Simulation summary

Zr<sub>3</sub>S<sub>3</sub>SeTe<sub>2</sub> (Cm), -1.5% biaxial strain in the (001) plane | HSE06+D3(BJ) | calculated minimum direct band gap: 0.825 eV
In<sub>2</sub>AlN<sub>3</sub> (I-4m2) | evGW0@PBEsol | calculated minimum direct band gap: 1.211 eV